Relaxed structures from a DFT study of CH3 adsorbed on Co/Si-terminated CoSi(100) precovered with 1.3 iPr-amd per nm²

They can include metastable forms and reference structures, such as a clean host or a free molecule. Learned potentials proposed many of the starting structures, and made any amorphous part.

A slab (C17Co64H37N4Si64), relaxed in rev-vdW-DF2 with the first 64 atoms held:
186
Lattice="12.4992 0 0 0 12.4992 0 0 0 25" pbc="T T F"
Co 0 2.219 6
Co 6.25 2.219 6
Co 3.125 5.344 6
Co 9.374 5.344 6
Co 0 8.469 6
Co 6.25 8.469 6
Co 3.125 11.594 6
Co 9.374 11.594 6
Si 0.983 0 6.055
Si 7.232 0 6.055
Si 4.107 3.125 6.055
Si 10.357 3.125 6.055
Si 0.983 6.25 6.055
Si 7.232 6.25 6.055
Si 4.107 9.374 6.055
Si 10.357 9.374 6.055
Si 4.687 0.58 6.874
Si 10.937 0.58 6.874
Co 2.468 1.562 6.929
Co 8.718 1.562 6.929
Si 1.562 3.704 6.874
Si 7.812 3.704 6.874
Co 5.593 4.687 6.929
Co 11.842 4.687 6.929
Si 4.687 6.829 6.874
Si 10.937 6.829 6.874
Co 2.468 7.812 6.929
Co 8.718 7.812 6.929
Si 1.562 9.954 6.874
Si 7.812 9.954 6.874
Co 5.593 10.937 6.929
Co 11.842 10.937 6.929
Co 4.687 2.468 8.21
Co 10.937 2.468 8.21
Co 1.562 5.593 8.21
Co 7.812 5.593 8.21
Co 4.687 8.718 8.21
Co 10.937 8.718 8.21
Co 1.562 11.842 8.21
Co 7.812 11.842 8.21
Si 0.58 1.562 8.264
Si 6.829 1.562 8.264
Si 3.704 4.687 8.264
Si 9.954 4.687 8.264
Si 0.58 7.812 8.264
Si 6.829 7.812 8.264
Si 3.704 10.937 8.264
Si 9.954 10.937 8.264
Co 5.344 0 9.139
Co 11.594 0 9.139
Si 3.125 0.983 9.084
Si 9.374 0.983 9.084
Co 2.219 3.125 9.139
Co 8.469 3.125 9.139
Si 0 4.107 9.084
Si 6.25 4.107 9.084
Co 5.344 6.25 9.139
Co 11.594 6.25 9.139
Si 3.125 7.232 9.084
Si 9.374 7.232 9.084
Co 2.219 9.374 9.139
Co 8.469 9.374 9.139
Si 0 10.357 9.084
Si 6.25 10.357 9.084
Co 0.013 2.21 10.431
Co 6.261 2.224 10.423
Co 3.137 5.348 10.429
Co 9.389 5.337 10.419
Co 0.019 8.473 10.429
Co 6.261 8.472 10.422
Co 3.142 11.6 10.422
Co 9.385 11.587 10.417
Si 7.228 0 10.478
Si 4.104 3.121 10.49
Si 10.362 3.118 10.488
Si 0.991 6.249 10.502
Si 7.232 6.245 10.48
Si 4.106 9.373 10.491
Si 10.365 9.374 10.484
Si 0.989 12.495 10.504
Si 4.701 0.558 11.334
Si 10.949 0.568 11.317
Co 2.489 1.525 11.348
Co 8.732 1.527 11.295
Si 1.568 3.712 11.29
Si 7.827 3.685 11.291
Co 5.592 4.684 11.334
Co 11.858 4.67 11.299
Si 4.709 6.807 11.331
Si 10.938 6.817 11.3
Co 2.496 7.768 11.343
Co 8.731 7.773 11.295
Si 7.82 9.932 11.287
Si 1.583 9.955 11.291
Co 5.59 10.936 11.338
Co 11.869 10.912 11.354
Co 4.703 2.463 12.59
Co 10.967 2.507 12.613
Co 1.634 5.646 12.642
Co 7.861 5.59 12.585
Co 4.713 8.712 12.59
Co 10.972 8.728 12.59
Co 7.846 11.847 12.582
Co 1.623 11.87 12.623
Si 0.578 1.521 12.807
Si 6.835 1.51 12.816
Si 0.586 7.812 12.806
Si 6.843 7.756 12.817
Si 9.947 10.909 12.755
Si 3.732 4.676 12.858
Si 9.978 4.668 12.854
Si 3.73 10.933 12.876
Co 2.181 3.086 13.355
Co 8.453 3.052 13.398
Si 6.338 3.987 13.426
Si 0.083 4.094 13.432
Co 11.581 6.206 13.416
Co 2.22 9.323 13.352
Co 8.453 9.3 13.39
Si 6.337 10.241 13.432
Si 9.447 0.944 13.451
Si 9.464 7.189 13.459
Si 0.118 10.312 13.55
Co 11.545 12.45 13.457
Si 3.29 0.936 13.631
Co 5.396 6.11 13.556
Si 3.309 7.183 13.628
Co 5.385 12.368 13.561
H 1.803 2.469 15.089
H 1.797 8.645 15.12
H 7.359 5.799 15.309
C 11.922 10.921 15.252
H 7.328 11.988 15.316
H 11.448 11.966 15.262
N 5.405 0.142 15.486
N 3.299 1.107 15.466
N 5.404 6.342 15.484
N 3.285 7.27 15.463
H 11.126 10.255 15.619
C 2.327 2.088 16.017
H 0.682 6.671 15.968
C 2.251 8.165 16.04
H 0.245 10.989 15.979
H 3.804 3.687 16.104
H 0.737 0.64 16.233
C 4.402 0.691 16.151
H 6.168 3.84 16.217
C 6.679 5.952 16.159
C 4.374 6.834 16.154
C 6.661 12.203 16.164
H 6.046 10.123 16.253
H 7.409 1.73 16.382
H 7.312 8.01 16.421
H 3.67 9.778 16.388
H 2.171 4.145 16.626
C 2.923 3.341 16.666
C 1.081 7.416 16.676
C 1.18 1.464 16.808
C 6.623 4.599 16.873
H 0.272 8.122 16.924
C 2.77 9.353 16.858
H 2.001 10.139 16.867
C 6.519 10.873 16.908
C 7.401 0.79 16.954
H 0.397 2.22 16.978
C 7.343 7.063 16.98
H 8.448 0.471 17.077
H 7.65 4.269 17.096
H 8.403 6.799 17.123
H 7.519 10.497 17.175
C 4.434 0.88 17.649
H 1.369 6.892 17.6
H 3.198 3.194 17.72
C 4.356 6.916 17.662
H 1.493 1.078 17.79
H 6.063 4.611 17.82
H 5.927 10.937 17.834
H 4.93 1.824 17.916
H 2.99 9.101 17.904
H 6.996 0.985 17.956
H 3.332 6.848 18.04
H 6.904 7.22 17.974
H 4.79 7.862 18.015
H 4.981 0.068 18.133
H 3.422 0.899 18.06
H 4.934 6.099 18.101

A slab (C17Co64H37N4Si64), relaxed in rev-vdW-DF2 with the first 64 atoms held:
186
Lattice="12.4992 0 0 0 12.4992 0 0 0 25" pbc="T T F"
Co 0 2.219 6
Co 6.25 2.219 6
Co 3.125 5.344 6
Co 9.374 5.344 6
Co 0 8.469 6
Co 6.25 8.469 6
Co 3.125 11.594 6
Co 9.374 11.594 6
Si 0.983 0 6.055
Si 7.232 0 6.055
Si 4.107 3.125 6.055
Si 10.357 3.125 6.055
Si 0.983 6.25 6.055
Si 7.232 6.25 6.055
Si 4.107 9.374 6.055
Si 10.357 9.374 6.055
Si 4.687 0.58 6.874
Si 10.937 0.58 6.874
Co 2.468 1.562 6.929
Co 8.718 1.562 6.929
Si 1.562 3.704 6.874
Si 7.812 3.704 6.874
Co 5.593 4.687 6.929
Co 11.842 4.687 6.929
Si 4.687 6.829 6.874
Si 10.937 6.829 6.874
Co 2.468 7.812 6.929
Co 8.718 7.812 6.929
Si 1.562 9.954 6.874
Si 7.812 9.954 6.874
Co 5.593 10.937 6.929
Co 11.842 10.937 6.929
Co 4.687 2.468 8.21
Co 10.937 2.468 8.21
Co 1.562 5.593 8.21
Co 7.812 5.593 8.21
Co 4.687 8.718 8.21
Co 10.937 8.718 8.21
Co 1.562 11.842 8.21
Co 7.812 11.842 8.21
Si 0.58 1.562 8.264
Si 6.829 1.562 8.264
Si 3.704 4.687 8.264
Si 9.954 4.687 8.264
Si 0.58 7.812 8.264
Si 6.829 7.812 8.264
Si 3.704 10.937 8.264
Si 9.954 10.937 8.264
Co 5.344 0 9.139
Co 11.594 0 9.139
Si 3.125 0.983 9.084
Si 9.374 0.983 9.084
Co 2.219 3.125 9.139
Co 8.469 3.125 9.139
Si 0 4.107 9.084
Si 6.25 4.107 9.084
Co 5.344 6.25 9.139
Co 11.594 6.25 9.139
Si 3.125 7.232 9.084
Si 9.374 7.232 9.084
Co 2.219 9.374 9.139
Co 8.469 9.374 9.139
Si 0 10.357 9.084
Si 6.25 10.357 9.084
Co 0.021 2.224 10.431
Co 6.258 2.223 10.424
Co 9.387 5.337 10.416
Co 3.144 5.35 10.419
Co 0.017 8.462 10.431
Co 6.257 8.474 10.425
Co 3.139 11.596 10.425
Co 9.388 11.587 10.42
Si 0.989 0 10.496
Si 4.105 3.122 10.498
Si 10.366 3.123 10.485
Si 0.989 6.247 10.5
Si 7.228 6.249 10.476
Si 4.103 9.369 10.497
Si 10.362 9.368 10.486
Si 7.23 12.495 10.481
Si 4.701 0.561 11.333
Si 10.943 0.566 11.299
Co 2.494 1.519 11.339
Co 8.733 1.524 11.295
Si 1.586 3.7 11.292
Si 7.818 3.683 11.289
Co 5.591 4.687 11.34
Si 4.696 6.811 11.335
Si 10.954 6.818 11.312
Co 2.487 7.775 11.345
Co 8.732 7.78 11.29
Si 7.823 9.939 11.292
Si 1.575 9.951 11.297
Co 5.591 10.935 11.338
Co 11.858 10.915 11.3
Co 11.87 4.659 11.355
Co 4.707 2.462 12.604
Co 10.978 2.475 12.592
Co 1.62 5.615 12.607
Co 7.848 5.599 12.579
Co 4.696 8.711 12.607
Co 10.97 8.753 12.608
Co 7.859 11.843 12.588
Co 1.625 11.881 12.618
Si 6.839 1.513 12.804
Si 0.602 1.57 12.828
Si 9.949 4.656 12.752
Si 0.591 7.78 12.825
Si 6.833 7.769 12.794
Si 3.736 4.695 12.869
Si 3.73 10.93 12.853
Si 9.978 10.915 12.853
Co 8.454 3.05 13.391
Co 2.239 3.088 13.358
Si 6.335 4.001 13.444
Si 9.451 7.192 13.435
Co 2.2 9.336 13.382
Co 8.45 9.303 13.397
Si 6.331 10.25 13.439
Si 0.089 10.333 13.431
Co 11.587 12.45 13.408
Si 9.47 0.936 13.455
Co 5.388 6.139 13.549
Co 11.549 6.204 13.451
Co 5.379 12.384 13.549
Si 3.257 0.923 13.635
Si 0.124 4.059 13.553
Si 3.257 7.162 13.648
C 11.912 4.737 15.223
H 11.453 5.796 15.223
H 1.142 1.15 15.277
H 7.357 5.823 15.268
H 7.326 12.125 15.292
H 1.175 7.296 15.386
N 5.357 0.124 15.469
N 3.126 0.745 15.468
N 5.426 6.442 15.462
N 3.193 7.057 15.496
H 2.207 9.562 15.511
H 11.108 4.093 15.61
H 2.174 3.275 15.764
H 0.236 4.812 15.941
H 7.458 8.195 15.906
H 7.312 1.933 16.014
C 4.269 0.449 16.149
C 1.86 1.156 16.116
C 6.739 6.157 16.114
C 6.667 12.369 16.137
C 4.368 6.839 16.151
C 1.94 7.488 16.16
C 1.908 8.994 16.422
H 6.143 10.299 16.53
C 1.903 2.605 16.607
H 6.126 4.136 16.614
C 7.485 7.384 16.652
H 0.887 9.313 16.686
H 1.37 11.639 16.748
C 7.303 1.119 16.756
H 8.543 7.112 16.801
H 8.351 0.894 17.013
H 0.91 2.905 16.974
C 6.686 11.12 17.025
C 1.256 0.167 17.119
C 6.694 4.962 17.072
H 0.177 0.373 17.198
H 2.592 9.307 17.229
H 7.729 10.791 17.161
H 7.719 4.602 17.251
H 1.76 5.616 17.28
H 2.635 2.777 17.411
C 1.489 6.676 17.384
H 0.392 6.739 17.456
C 4.419 7.044 17.646
H 7.113 7.783 17.607
C 4.237 0.437 17.658
H 6.809 1.491 17.665
H 3.857 7.936 17.941
H 6.243 5.192 18.048
H 5.441 7.162 17.997
H 6.25 11.27 18.023
H 3.845 11.969 18.01
H 1.678 0.23 18.131
H 5.231 0.568 18.082
H 3.592 1.223 18.058
H 3.982 6.181 18.169
H 1.898 7.05 18.331

A slab (C17Co64H37N4Si64), relaxed in rev-vdW-DF2 with the first 64 atoms held:
186
Lattice="12.4992 0 0 0 12.4992 0 0 0 25" pbc="T T F"
Co 0 2.219 6
Co 6.25 2.219 6
Co 3.125 5.344 6
Co 9.374 5.344 6
Co 0 8.469 6
Co 6.25 8.469 6
Co 3.125 11.594 6
Co 9.374 11.594 6
Si 0.983 0 6.055
Si 7.232 0 6.055
Si 4.107 3.125 6.055
Si 10.357 3.125 6.055
Si 0.983 6.25 6.055
Si 7.232 6.25 6.055
Si 4.107 9.374 6.055
Si 10.357 9.374 6.055
Si 4.687 0.58 6.874
Si 10.937 0.58 6.874
Co 2.468 1.562 6.929
Co 8.718 1.562 6.929
Si 1.562 3.704 6.874
Si 7.812 3.704 6.874
Co 5.593 4.687 6.929
Co 11.842 4.687 6.929
Si 4.687 6.829 6.874
Si 10.937 6.829 6.874
Co 2.468 7.812 6.929
Co 8.718 7.812 6.929
Si 1.562 9.954 6.874
Si 7.812 9.954 6.874
Co 5.593 10.937 6.929
Co 11.842 10.937 6.929
Co 4.687 2.468 8.21
Co 10.937 2.468 8.21
Co 1.562 5.593 8.21
Co 7.812 5.593 8.21
Co 4.687 8.718 8.21
Co 10.937 8.718 8.21
Co 1.562 11.842 8.21
Co 7.812 11.842 8.21
Si 0.58 1.562 8.264
Si 6.829 1.562 8.264
Si 3.704 4.687 8.264
Si 9.954 4.687 8.264
Si 0.58 7.812 8.264
Si 6.829 7.812 8.264
Si 3.704 10.937 8.264
Si 9.954 10.937 8.264
Co 5.344 0 9.139
Co 11.594 0 9.139
Si 3.125 0.983 9.084
Si 9.374 0.983 9.084
Co 2.219 3.125 9.139
Co 8.469 3.125 9.139
Si 0 4.107 9.084
Si 6.25 4.107 9.084
Co 5.344 6.25 9.139
Co 11.594 6.25 9.139
Si 3.125 7.232 9.084
Si 9.374 7.232 9.084
Co 2.219 9.374 9.139
Co 8.469 9.374 9.139
Si 0 10.357 9.084
Si 6.25 10.357 9.084
Co 0.017 2.212 10.431
Co 6.258 2.225 10.425
Co 3.138 5.346 10.425
Co 9.388 5.337 10.42
Co 0.021 8.474 10.43
Co 6.259 8.472 10.424
Co 3.143 11.601 10.419
Co 9.387 11.587 10.416
Si 7.229 0 10.477
Si 4.103 3.12 10.497
Si 10.362 3.118 10.486
Si 0.989 6.248 10.497
Si 7.23 6.245 10.481
Si 4.105 9.373 10.496
Si 10.367 9.373 10.485
Si 0.988 12.497 10.502
Si 4.697 0.561 11.335
Si 10.954 0.568 11.314
Co 2.487 1.526 11.344
Co 8.733 1.531 11.291
Si 1.575 3.702 11.297
Si 7.823 3.689 11.294
Co 5.59 4.687 11.341
Co 11.859 4.665 11.3
Si 4.701 6.81 11.333
Si 10.942 6.815 11.298
Co 2.494 7.767 11.335
Co 8.733 7.773 11.295
Si 7.818 9.933 11.289
Si 1.585 9.952 11.288
Co 5.592 10.937 11.34
Co 11.872 10.908 11.358
Co 4.696 2.461 12.604
Co 10.97 2.503 12.609
Co 1.626 5.634 12.623
Co 7.858 5.594 12.589
Co 4.707 8.711 12.599
Co 10.978 8.724 12.591
Co 7.849 11.849 12.579
Co 1.622 11.867 12.611
Si 0.591 1.531 12.829
Si 6.834 1.522 12.797
Si 0.601 7.821 12.825
Si 6.839 7.765 12.801
Si 9.949 10.906 12.752
Si 3.732 4.681 12.863
Si 9.978 4.666 12.852
Si 3.738 10.946 12.874
Co 2.242 9.34 13.344
Si 9.45 0.945 13.439
Co 2.199 3.088 13.379
Co 8.451 3.055 13.399
Si 6.33 4.004 13.446
Si 0.09 4.082 13.431
Co 11.587 6.2 13.406
Co 8.454 9.3 13.39
Si 6.336 10.252 13.446
Si 9.47 7.187 13.455
Co 11.55 12.452 13.453
Si 3.253 0.914 13.642
Co 5.376 6.137 13.555
Si 3.253 7.177 13.629
Si 0.131 10.306 13.558
Co 5.39 12.386 13.55
C 11.908 10.971 15.228
H 11.461 12.034 15.232
H 7.348 5.983 15.268
H 1.162 7.495 15.274
H 7.387 12.145 15.262
H 1.193 0.987 15.412
N 5.449 0.25 15.45
N 3.222 0.883 15.488
N 5.373 6.454 15.464
N 3.149 7.1 15.466
H 2.06 3.302 15.613
H 11.094 10.331 15.6
H 0.225 11.029 15.955
C 4.422 0.748 16.122
H 7.459 2.015 16.067
C 6.691 6.207 16.122
C 4.315 6.878 16.138
C 1.857 7.403 16.127
H 7.285 8.292 16.121
C 6.757 12.455 16.108
C 1.954 1.206 16.183
H 2.212 9.54 16.151
H 1.241 5.345 16.305
H 6.238 4.109 16.385
C 1.809 2.692 16.508
H 6.155 10.407 16.479
C 7.513 1.137 16.729
H 8.576 0.856 16.808
H 0.766 2.924 16.779
C 7.346 7.42 16.79
C 1.798 8.767 16.822
C 1.289 6.239 16.941
H 8.415 7.197 16.938
C 6.693 4.928 16.964
H 0.745 9.02 17.022
C 6.661 11.225 17.015
H 7.731 4.64 17.193
H 1.948 11.763 17.18
H 2.466 3.026 17.325
H 0.261 6.486 17.252
H 7.673 10.881 17.281
C 1.604 0.29 17.367
H 0.51 0.27 17.486
C 4.588 1.29 17.521
H 5.084 2.271 17.454
C 4.386 7.21 17.609
H 7.172 1.424 17.732
H 4.626 8.279 17.728
H 1.861 5.99 17.846
H 6.925 7.694 17.767
H 2.339 8.81 17.777
H 6.149 5.016 17.917
H 3.637 1.44 18.027
H 6.112 11.411 17.951
H 5.208 0.642 18.146
H 5.156 6.633 18.12
H 3.436 7.026 18.113
H 2.019 0.62 18.329
